Relaxed structures from a DFT study of the reaction Al(CH3)3(g) → Al(CH3)2* + CH3* (dissociative adsorption) at two atoms of one trimer (bare As and bare As) on clean InAs(111)B-2×2

They can include metastable forms and reference structures, such as a clean host or a free molecule. Learned potentials proposed many of the starting structures, and made any amorphous part.

A slab (AlAs48C3H27In36), relaxed in r2SCAN+rVV10 with the first 45 atoms held:
115
Lattice="14.8993 0 0 7.4496 12.9031 0 0 0 30" pbc="T T F"
H 3.526 0.086 6
H 5.761 1.204 6
H 13.061 3.011 6
H 10.976 4.388 6
H 13.211 5.505 6
H 5.611 7.312 6
H 18.425 8.689 6
H 5.761 9.806 6
H 13.061 11.613 6
As 4.966 0 6.51
As 12.416 4.301 6.51
As 4.966 8.602 6.51
H 12.416 0 7.4
H 1.242 2.151 7.4
H 8.691 2.151 7.4
H 4.966 4.301 7.4
H 8.691 6.452 7.4
H 16.141 6.452 7.4
H 12.416 8.602 7.4
H 8.691 10.753 7.4
H 16.141 10.753 7.4
In 4.966 0 9.15
In 12.416 0 9.15
In 1.242 2.151 9.15
In 8.691 2.151 9.15
In 4.966 4.301 9.15
In 12.416 4.301 9.15
In 8.691 6.452 9.15
In 16.141 6.452 9.15
In 4.966 8.602 9.15
In 12.416 8.602 9.15
In 8.691 10.753 9.15
In 16.141 10.753 9.15
As 0 0 10.028
As 7.45 0 10.028
As 3.725 2.151 10.028
As 11.175 2.151 10.028
As 7.45 4.301 10.028
As 14.899 4.301 10.028
As 3.725 6.452 10.028
As 11.175 6.452 10.028
As 7.45 8.602 10.028
As 14.899 8.602 10.028
As 11.175 10.753 10.028
As 18.624 10.753 10.028
In 14.812 -0.001 12.626
In 7.355 4.298 12.63
In 14.81 8.608 12.629
In 11.237 2.101 12.657
In 3.792 2.201 12.659
In 14.885 4.304 12.705
In 3.789 6.404 12.661
In 11.244 6.505 12.656
In 7.431 8.599 12.705
In 11.242 10.704 12.66
In 18.686 10.8 12.655
In 14.875 12.901 12.708
As 2.479 0 13.181
As 9.926 4.305 13.169
As 17.375 8.602 13.189
As 2.492 4.301 13.611
As 9.939 8.601 13.605
As 17.386 12.901 13.6
As 13.672 2.148 13.652
As 6.221 2.152 13.678
As 6.222 6.446 13.672
As 13.676 6.459 13.664
As 13.67 10.749 13.679
As 6.219 10.754 13.653
In 2.483 0.001 15.716
In 9.942 4.321 15.701
In 17.379 8.606 15.725
In 13.557 1.961 16.323
In 2.693 4.301 16.31
In 13.564 6.649 16.341
In 10.148 8.608 16.299
In 20.997 10.93 16.326
In 17.609 12.885 16.293
In 6.08 2.318 16.363
In 6.093 6.265 16.351
In 13.549 10.58 16.365
As 8.762 2.255 16.826
As 1.3 2.04 16.879
As 12.302 4.307 16.868
As 8.756 6.342 16.896
As 16.212 6.566 16.898
As 19.732 8.603 16.899
As 16.205 10.646 16.896
As 8.742 10.858 16.86
As 12.264 12.896 16.924
As 4.95 4.298 17.632
As 12.4 8.6 17.623
As 19.864 12.901 17.606
H 15.111 12.897 19.022
As 9.269 3.065 19.06
As 11.41 4.301 19.141
As 9.151 11.643 19.139
As 1.712 1.229 19.152
As 9.233 5.545 19.162
As 16.667 7.367 19.17
As 18.822 8.618 19.172
As 16.665 9.865 19.172
As 11.317 12.876 19.187
H 6.519 1.163 19.7
C 7.299 0.437 19.956
H 18.181 12.775 20.169
H 14.26 12.537 20.521
Al 8.727 1.275 21.041
C 10.468 0.365 21.109
H 11.294 1.035 21.366
H 17.897 12.486 21.878
H 7.367 3.159 22.182
C 8.201 2.513 22.47
H 9.023 3.159 22.794
H 7.876 1.957 23.358

A slab (AlAs48C3H27In36), relaxed in r2SCAN+rVV10 with the first 45 atoms held:
115
Lattice="14.8993 0 0 7.4496 12.9031 0 0 0 30" pbc="T T F"
H 3.526 0.086 6
H 5.761 1.204 6
H 13.061 3.011 6
H 10.976 4.388 6
H 13.211 5.505 6
H 5.611 7.312 6
H 18.425 8.689 6
H 5.761 9.806 6
H 13.061 11.613 6
As 4.966 0 6.51
As 12.416 4.301 6.51
As 4.966 8.602 6.51
H 12.416 0 7.4
H 1.242 2.151 7.4
H 8.691 2.151 7.4
H 4.966 4.301 7.4
H 8.691 6.452 7.4
H 16.141 6.452 7.4
H 12.416 8.602 7.4
H 8.691 10.753 7.4
H 16.141 10.753 7.4
In 4.966 0 9.15
In 12.416 0 9.15
In 1.242 2.151 9.15
In 8.691 2.151 9.15
In 4.966 4.301 9.15
In 12.416 4.301 9.15
In 8.691 6.452 9.15
In 16.141 6.452 9.15
In 4.966 8.602 9.15
In 12.416 8.602 9.15
In 8.691 10.753 9.15
In 16.141 10.753 9.15
As 0 0 10.028
As 7.45 0 10.028
As 3.725 2.151 10.028
As 11.175 2.151 10.028
As 7.45 4.301 10.028
As 14.899 4.301 10.028
As 3.725 6.452 10.028
As 11.175 6.452 10.028
As 7.45 8.602 10.028
As 14.899 8.602 10.028
As 11.175 10.753 10.028
As 18.624 10.753 10.028
In 7.354 4.296 12.631
In 14.812 8.607 12.629
In 22.264 12.9 12.626
In 11.237 2.099 12.657
In 3.794 2.199 12.66
In 14.886 4.304 12.704
In 3.791 6.403 12.661
In 11.244 6.503 12.656
In 7.431 8.598 12.705
In 11.242 10.703 12.66
In 18.688 10.799 12.655
In 14.875 12.901 12.708
As 2.48 0 13.183
As 9.925 4.304 13.17
As 17.377 8.602 13.189
As 13.673 2.147 13.65
As 2.493 4.299 13.609
As 9.94 8.599 13.605
As 17.388 12.899 13.602
As 6.222 2.15 13.682
As 6.223 6.445 13.673
As 13.677 6.457 13.661
As 13.671 10.747 13.677
As 6.22 10.752 13.654
In 9.944 4.317 15.702
In 17.384 8.603 15.726
In 9.941 12.897 15.719
In 13.562 1.956 16.319
In 2.696 4.294 16.306
In 13.568 6.644 16.337
In 10.15 8.601 16.3
In 21.001 10.927 16.327
In 17.615 12.88 16.295
In 6.086 2.315 16.37
In 6.094 6.264 16.353
In 13.551 10.573 16.361
As 8.768 2.248 16.829
As 1.305 2.034 16.877
As 12.307 4.303 16.863
As 8.759 6.336 16.899
As 16.215 6.559 16.891
As 19.735 8.602 16.904
As 16.205 10.642 16.898
As 8.746 10.852 16.86
As 12.272 12.89 16.928
As 4.949 4.297 17.632
As 12.404 8.594 17.622
As 19.87 12.9 17.606
H 7.499 0.095 19.121
As 9.286 3.059 19.061
As 11.424 4.297 19.137
As 9.154 11.638 19.139
As 1.718 1.225 19.151
As 9.244 5.538 19.165
As 16.665 7.354 19.164
As 18.818 8.612 19.175
As 16.657 9.851 19.171
As 11.322 12.868 19.191
H 6.461 1.313 19.882
H 18.033 12.635 20.049
C 7.222 0.549 20.079
H 14.186 12.669 20.674
C 10.438 0.252 21
Al 8.774 1.295 21.056
H 11.338 0.844 21.185
H 17.854 12.38 21.777
H 7.635 3.24 22.346
C 8.464 2.551 22.532
H 9.348 3.154 22.76
H 8.219 2.004 23.449

A slab (AlAs48C3H27In36), relaxed in r2SCAN+rVV10 with the first 45 atoms held:
115
Lattice="14.8993 0 0 7.4496 12.9031 0 0 0 30" pbc="T T F"
H 3.526 0.086 6
H 5.761 1.204 6
H 13.061 3.011 6
H 10.976 4.388 6
H 13.211 5.505 6
H 5.611 7.312 6
H 18.425 8.689 6
H 5.761 9.806 6
H 13.061 11.613 6
As 4.966 0 6.51
As 12.416 4.301 6.51
As 4.966 8.602 6.51
H 12.416 0 7.4
H 1.242 2.151 7.4
H 8.691 2.151 7.4
H 4.966 4.301 7.4
H 8.691 6.452 7.4
H 16.141 6.452 7.4
H 12.416 8.602 7.4
H 8.691 10.753 7.4
H 16.141 10.753 7.4
In 4.966 0 9.15
In 12.416 0 9.15
In 1.242 2.151 9.15
In 8.691 2.151 9.15
In 4.966 4.301 9.15
In 12.416 4.301 9.15
In 8.691 6.452 9.15
In 16.141 6.452 9.15
In 4.966 8.602 9.15
In 12.416 8.602 9.15
In 8.691 10.753 9.15
In 16.141 10.753 9.15
As 0 0 10.028
As 7.45 0 10.028
As 3.725 2.151 10.028
As 11.175 2.151 10.028
As 7.45 4.301 10.028
As 14.899 4.301 10.028
As 3.725 6.452 10.028
As 11.175 6.452 10.028
As 7.45 8.602 10.028
As 14.899 8.602 10.028
As 11.175 10.753 10.028
As 18.624 10.753 10.028
In 14.813 0.004 12.629
In 7.361 4.3 12.628
In 14.809 8.602 12.628
In 11.24 2.101 12.659
In 3.792 2.202 12.659
In 14.884 4.302 12.706
In 3.788 6.405 12.658
In 11.242 6.5 12.659
In 7.434 8.597 12.701
In 11.242 10.707 12.658
In 18.687 10.802 12.659
In 14.878 12.901 12.706
As 2.478 0.003 13.186
As 9.927 4.301 13.187
As 17.374 8.604 13.188
As 9.936 0.001 13.606
As 2.491 4.301 13.607
As 9.942 8.604 13.598
As 6.226 10.752 13.649
As 13.673 2.15 13.668
As 6.224 2.154 13.669
As 6.22 6.446 13.662
As 13.673 6.454 13.668
As 13.672 10.747 13.67
In 2.486 0.007 15.722
In 9.937 4.297 15.722
In 17.376 8.605 15.724
In 13.561 1.952 16.346
In 6.106 2.332 16.348
In 2.694 4.298 16.305
In 6.088 6.268 16.339
In 13.555 6.633 16.347
In 10.15 8.614 16.291
In 21.013 10.919 16.32
In 17.602 12.889 16.3
In 13.553 10.568 16.351
As 1.31 2.041 16.903
As 8.766 2.259 16.903
As 12.287 4.295 16.908
As 8.749 6.355 16.853
As 16.209 6.558 16.886
As 19.731 8.601 16.896
As 16.204 10.642 16.903
As 8.762 10.867 16.886
As 12.291 12.901 16.895
As 4.954 4.298 17.62
As 12.4 8.597 17.619
As 19.866 12.875 17.595
As 9.185 5.605 19.135
As 1.774 1.247 19.175
As 9.159 3.117 19.166
As 11.352 4.389 19.169
As 16.667 7.344 19.16
As 18.82 8.602 19.169
As 16.659 9.841 19.175
As 9.218 11.656 19.161
As 11.38 12.897 19.166
H 10.13 0.106 19.646
H 13.446 2.033 19.633
C 10.303 0.238 20.719
C 13.252 1.919 20.704
H 13.729 0.974 20.992
H 18.308 12.251 21.04
Al 11.332 1.862 21.149
H 9.329 0.22 21.215
H 13.775 2.73 21.219
C 10.644 3.079 22.528
H 9.559 3.209 22.5
H 11.105 4.07 22.512
H 10.878 2.648 23.511

A slab (AlAs48C3H27In36), relaxed in r2SCAN+rVV10 with the first 45 atoms held:
115
Lattice="14.8993 0 0 7.4496 12.9031 0 0 0 30" pbc="T T F"
H 3.526 0.086 6
H 5.761 1.204 6
H 13.061 3.011 6
H 10.976 4.388 6
H 13.211 5.505 6
H 5.611 7.312 6
H 18.425 8.689 6
H 5.761 9.806 6
H 13.061 11.613 6
As 4.966 0 6.51
As 12.416 4.301 6.51
As 4.966 8.602 6.51
H 12.416 0 7.4
H 1.242 2.151 7.4
H 8.691 2.151 7.4
H 4.966 4.301 7.4
H 8.691 6.452 7.4
H 16.141 6.452 7.4
H 12.416 8.602 7.4
H 8.691 10.753 7.4
H 16.141 10.753 7.4
In 4.966 0 9.15
In 12.416 0 9.15
In 1.242 2.151 9.15
In 8.691 2.151 9.15
In 4.966 4.301 9.15
In 12.416 4.301 9.15
In 8.691 6.452 9.15
In 16.141 6.452 9.15
In 4.966 8.602 9.15
In 12.416 8.602 9.15
In 8.691 10.753 9.15
In 16.141 10.753 9.15
As 0 0 10.028
As 7.45 0 10.028
As 3.725 2.151 10.028
As 11.175 2.151 10.028
As 7.45 4.301 10.028
As 14.899 4.301 10.028
As 3.725 6.452 10.028
As 11.175 6.452 10.028
As 7.45 8.602 10.028
As 14.899 8.602 10.028
As 11.175 10.753 10.028
As 18.624 10.753 10.028
In 3.774 2.198 12.647
In 7.379 4.305 12.631
In 14.822 8.608 12.624
In 22.26 12.896 12.624
In 7.437 0.003 12.704
In 11.224 2.103 12.662
In 14.883 4.304 12.696
In 3.81 6.409 12.661
In 11.218 6.476 12.666
In 7.43 8.597 12.706
In 11.246 10.695 12.658
In 18.678 10.823 12.666
As 17.387 8.607 13.185
As 9.926 12.893 13.172
As 9.924 4.283 13.283
As 13.672 2.147 13.638
As 6.205 2.155 13.617
As 2.488 4.309 13.584
As 13.67 6.461 13.632
As 9.939 8.595 13.605
As 9.93 0.015 13.651
As 6.239 6.444 13.691
As 13.68 10.75 13.662
As 6.219 10.751 13.656
In 17.41 8.61 15.719
In 9.94 12.885 15.704
In 9.903 4.243 15.838
In 13.605 1.945 16.302
In 6.096 2.315 16.274
In 2.724 4.308 16.266
In 13.595 6.667 16.291
In 10.158 8.606 16.297
In 13.575 10.588 16.338
In 21.011 10.927 16.328
In 10.136 0.028 16.371
In 6.13 6.251 16.382
As 12.376 4.309 16.839
As 1.341 2.041 16.863
As 16.231 6.565 16.873
As 19.755 8.595 16.91
As 16.227 10.641 16.903
As 8.762 10.857 16.885
As 12.284 12.898 16.881
As 8.658 2.236 17.019
As 8.799 6.353 16.964
As 12.449 0.008 17.596
As 4.958 4.266 17.601
As 12.427 8.609 17.585
As 1.776 1.252 19.138
As 11.547 4.348 19.112
As 3.93 0.001 19.152
As 8.23 3.271 19.222
As 9.31 5.49 19.205
As 16.674 7.34 19.151
As 18.827 8.596 19.175
As 16.666 9.835 19.173
As 9.218 11.66 19.152
H 12.795 6.525 19.607
H 10.228 0.088 19.75
H 13.808 5.094 19.95
C 12.812 5.527 20.043
Al 10.243 2.56 20.549
C 10.602 0.641 20.615
H 11.66 0.394 20.724
H 12.521 5.567 21.092
H 10.086 0.25 21.5
H 10.21 4.668 22.13
C 10.402 3.596 22.218
H 11.395 3.473 22.662
H 9.68 3.204 22.943

A slab (AlAs48C3H27In36), relaxed in r2SCAN+rVV10 with the first 45 atoms held:
115
Lattice="14.8993 0 0 7.4496 12.9031 0 0 0 30" pbc="T T F"
H 3.526 0.086 6
H 5.761 1.204 6
H 13.061 3.011 6
H 10.976 4.388 6
H 13.211 5.505 6
H 5.611 7.312 6
H 18.425 8.689 6
H 5.761 9.806 6
H 13.061 11.613 6
As 4.966 0 6.51
As 12.416 4.301 6.51
As 4.966 8.602 6.51
H 12.416 0 7.4
H 1.242 2.151 7.4
H 8.691 2.151 7.4
H 4.966 4.301 7.4
H 8.691 6.452 7.4
H 16.141 6.452 7.4
H 12.416 8.602 7.4
H 8.691 10.753 7.4
H 16.141 10.753 7.4
In 4.966 0 9.15
In 12.416 0 9.15
In 1.242 2.151 9.15
In 8.691 2.151 9.15
In 4.966 4.301 9.15
In 12.416 4.301 9.15
In 8.691 6.452 9.15
In 16.141 6.452 9.15
In 4.966 8.602 9.15
In 12.416 8.602 9.15
In 8.691 10.753 9.15
In 16.141 10.753 9.15
As 0 0 10.028
As 7.45 0 10.028
As 3.725 2.151 10.028
As 11.175 2.151 10.028
As 7.45 4.301 10.028
As 14.899 4.301 10.028
As 3.725 6.452 10.028
As 11.175 6.452 10.028
As 7.45 8.602 10.028
As 14.899 8.602 10.028
As 11.175 10.753 10.028
As 18.624 10.753 10.028
In 14.799 0.02 12.635
In 7.396 4.307 12.635
In 14.818 8.615 12.617
In 11.245 2.115 12.662
In 3.779 2.193 12.653
In 14.874 4.296 12.704
In 3.797 6.392 12.658
In 11.229 6.487 12.661
In 7.435 8.599 12.706
In 11.226 10.689 12.662
In 18.696 10.796 12.654
In 14.875 12.901 12.696
As 17.384 8.596 13.171
As 9.918 12.896 13.185
As 9.944 4.294 13.283
As 6.218 2.158 13.632
As 2.483 4.295 13.599
As 13.68 6.47 13.618
As 9.933 8.585 13.63
As 13.666 10.752 13.648
As 17.387 12.901 13.573
As 13.662 2.16 13.711
As 6.229 6.442 13.669
As 6.229 10.756 13.655
In 17.396 8.586 15.702
In 9.913 12.883 15.72
In 10 4.3 15.838
In 6.053 2.311 16.291
In 2.665 4.291 16.291
In 6.093 6.254 16.345
In 13.572 6.629 16.277
In 10.144 8.571 16.337
In 13.535 10.544 16.315
In 21.002 10.921 16.327
In 17.584 12.848 16.252
In 13.531 1.984 16.413
As 8.705 2.188 16.826
As 1.297 2.022 16.9
As 16.213 6.561 16.874
As 19.739 8.591 16.892
As 16.192 10.613 16.863
As 8.752 10.843 16.901
As 12.273 12.881 16.88
As 12.359 4.372 17.028
As 8.729 6.31 16.968
As 4.929 4.278 17.585
As 12.426 8.576 17.604
As 19.816 12.865 17.59
As 9.095 2.921 19.102
As 16.661 7.348 19.146
As 16.659 9.842 19.138
As 1.777 1.241 19.169
As 11.685 5.259 19.232
As 9.225 5.432 19.207
As 18.818 8.6 19.157
As 9.215 11.65 19.169
As 11.38 12.889 19.155
H 6.584 2.925 19.592
H 13.442 1.924 19.74
H 7.32 1.334 19.939
C 7.441 2.414 20.03
Al 11.296 3.151 20.544
C 12.776 1.877 20.604
H 12.454 0.838 20.709
H 7.549 2.688 21.079
H 13.375 2.121 21.49
H 9.488 4.225 22.133
C 10.318 3.519 22.214
H 9.927 2.595 22.652
H 11.021 3.939 22.943

A slab (AlAs48C3H27In36), relaxed in r2SCAN+rVV10 with the first 45 atoms held:
115
Lattice="14.8993 0 0 7.4496 12.9031 0 0 0 30" pbc="T T F"
H 3.526 0.086 6
H 5.761 1.204 6
H 13.061 3.011 6
H 10.976 4.388 6
H 13.211 5.505 6
H 5.611 7.312 6
H 18.425 8.689 6
H 5.761 9.806 6
H 13.061 11.613 6
As 4.966 0 6.51
As 12.416 4.301 6.51
As 4.966 8.602 6.51
H 12.416 0 7.4
H 1.242 2.151 7.4
H 8.691 2.151 7.4
H 4.966 4.301 7.4
H 8.691 6.452 7.4
H 16.141 6.452 7.4
H 12.416 8.602 7.4
H 8.691 10.753 7.4
H 16.141 10.753 7.4
In 4.966 0 9.15
In 12.416 0 9.15
In 1.242 2.151 9.15
In 8.691 2.151 9.15
In 4.966 4.301 9.15
In 12.416 4.301 9.15
In 8.691 6.452 9.15
In 16.141 6.452 9.15
In 4.966 8.602 9.15
In 12.416 8.602 9.15
In 8.691 10.753 9.15
In 16.141 10.753 9.15
As 0 0 10.028
As 7.45 0 10.028
As 3.725 2.151 10.028
As 11.175 2.151 10.028
As 7.45 4.301 10.028
As 14.899 4.301 10.028
As 3.725 6.452 10.028
As 11.175 6.452 10.028
As 7.45 8.602 10.028
As 14.899 8.602 10.028
As 11.175 10.753 10.028
As 18.624 10.753 10.028
In 14.799 0.02 12.635
In 7.395 4.307 12.635
In 14.818 8.615 12.617
In 11.244 2.115 12.662
In 3.78 2.192 12.654
In 14.873 4.297 12.703
In 3.797 6.394 12.658
In 11.228 6.486 12.662
In 7.435 8.599 12.706
In 11.226 10.688 12.662
In 18.696 10.798 12.654
In 14.876 12.901 12.696
As 17.384 8.597 13.17
As 9.918 12.895 13.184
As 9.942 4.294 13.285
As 6.219 2.158 13.632
As 2.483 4.295 13.596
As 13.68 6.471 13.617
As 9.933 8.584 13.631
As 13.666 10.752 13.65
As 17.387 12.902 13.575
As 13.662 2.16 13.708
As 6.229 6.443 13.669
As 6.229 10.756 13.655
In 17.395 8.588 15.702
In 9.915 12.884 15.719
In 9.996 4.302 15.841
In 6.057 2.312 16.291
In 2.663 4.292 16.286
In 6.093 6.256 16.345
In 13.572 6.628 16.276
In 10.144 8.57 16.339
In 13.534 10.544 16.317
In 21.004 10.921 16.326
In 17.585 12.847 16.256
In 13.531 1.983 16.409
As 8.71 2.189 16.837
As 1.297 2.023 16.896
As 16.212 6.562 16.873
As 19.738 8.593 16.892
As 16.192 10.613 16.865
As 8.753 10.843 16.9
As 12.274 12.883 16.881
As 12.359 4.37 17.02
As 8.727 6.311 16.975
As 4.926 4.279 17.58
As 12.427 8.574 17.605
As 19.819 12.864 17.591
As 9.075 2.925 19.118
As 16.662 7.347 19.146
As 16.659 9.841 19.139
As 1.774 1.243 19.166
As 11.686 5.246 19.223
As 9.226 5.433 19.215
As 18.818 8.6 19.157
As 9.214 11.652 19.168
As 11.378 12.892 19.155
H 6.551 2.923 19.534
H 13.375 1.866 19.772
H 7.28 1.333 19.897
C 7.394 2.413 19.998
C 12.714 1.85 20.641
Al 11.277 3.172 20.58
H 12.358 0.823 20.756
H 7.46 2.682 21.051
H 13.326 2.079 21.522
H 9.303 3.382 22.314
C 10.357 3.663 22.257
H 10.403 4.74 22.438
H 10.861 3.169 23.095
